[PW91] SiIn in Pm-3m: density of states within about 0.2 eV of the Fermi level = 0.514 states/eV per atom, mean Fermi velocity = 12.96 10⁵ m/s
[LAK] orthorhombic Ag2CuNi3Sn2 in Pmm2, no. 25: density of states within about 0.2 eV of the Fermi level = 0.489 states/eV per atom
[PBE] Al2PBi in R3m, +1.5% biaxial strain in the (11-20) plane, other dimensions held: density of states within about 0.2 eV of the Fermi level = 0.059 states/eV per atom, energy relative to the unstrained cell = 4.675 meV/atom, mean in-plane stress, positive in tension = 1.832 GPa
[PBE] cubic AlMgRh2 in Fm-3m, no. 225: density of states within about 0.2 eV of the Fermi level = 0.292 states/eV per atom, mean Fermi velocity = 7.983 10⁵ m/s
[LDA] ZrMo3N4 in Cmmm: density of states within about 0.2 eV of the Fermi level = 0.564 states/eV per atom
[revPBE] GaAl2 in I4/mmm, at 4 GPa: density of states within about 0.2 eV of the Fermi level = 0.343 states/eV per atom, mean Fermi velocity = 13.33 10⁵ m/s
[r²SCAN] rutile O2W in P4_2/mnm, no. 136 (remark: doubtful: the average over energy may be far from the value at the Fermi level itself, and can even change the other way): density of states within about 0.2 eV of the Fermi level = 0.292 states/eV per atom
[PBEsol] hexagonal CIn2O in P-6m2, no. 187: density of states within about 0.2 eV of the Fermi level = 0.129 states/eV per atom
[r²SCAN] trigonal NbS3TeW in P3m1, no. 156, (0001) in-plane biaxial strain of +2.4%, no out-of-plane cell relaxation: density of states within about 0.2 eV of the Fermi level = 0.762 states/eV per atom
[r²SCAN] trigonal ordered Si0.5Ge0.25Sn0.25 in P3m1, no. 156, -3% (0001) biaxial strain: density of states within about 0.2 eV of the Fermi level = 0.233 states/eV per atom, energy relative to the unstrained cell = 16.95 meV/atom, mean in-plane stress, positive in tension = -3.934 GPa
[PBEsol] orthorhombic GaZn3 in Immm, no. 71: density of states within about 0.2 eV of the Fermi level = 0.289 states/eV per atom, mean Fermi velocity = 12.96 10⁵ m/s
[LDA] cubic NbNiSi in F-43m, no. 216: density of states within about 0.2 eV of the Fermi level = 0.919 states/eV per atom, mean Fermi velocity = 3.176 10⁵ m/s, shear modulus (Hill average) = 83.02 GPa, Young's modulus (Hill average) = 219.9 GPa, elastic constant C11 = 314.2 GPa, elastic constant C12 = 155.8 GPa
[PBE+D3(BJ)] hexagonal MoS4Ta in P-6m2, no. 187, shear strain of +1.5% between the [1-100] and [11-20] directions: density of states within about 0.2 eV of the Fermi level = 0.386 states/eV per atom, energy relative to the unstrained cell = 1.030 meV/atom, shear stress = 1.159 GPa
[rev-vdW-DF2] simple cubic Bi in Pm-3m, no. 221: density of states within about 0.2 eV of the Fermi level = 0.571 states/eV per atom, mean Fermi velocity = 16.46 10⁵ m/s
[rev-vdW-DF2] monoclinic FeNbSe4 in P2/m, no. 10, P = 1 GPa: density of states within about 0.2 eV of the Fermi level = 0.555 states/eV per atom, spin polarisation near the Fermi level = -42.12 %, largest spin moment on one atom = 0.795 μB
[AM05] cubic NbO3Pb in Pm-3m, no. 221: density of states within about 0.2 eV of the Fermi level = 0.399 states/eV per atom